Computed values

Crystal  Symmetry  Theory  Volume per atom [Å^3/atom]
HfNb₂Zn  #123  r2SCAN meta-GGA  17.9
Ba₂Cu₅Zn₁₂  #166  r2SCAN meta-GGA  16.5